We ran HSE on a (111) slab of thallium rhenium chloride Tl2ReCl6 in Fm-3m (22.5 Å thick) (remark: not the ground state) and found that its computed bandgap energy is 2.66 eV.

When a neutral molybdenum interstitial in MoPO4 in Cmcm (pure-element reservoirs, 48-atom supercell) is calculated with GGA-PBEsol (remark: not the ground state; doubtful: the cell isn't fully relaxed), the formation energy is 4.14 eV.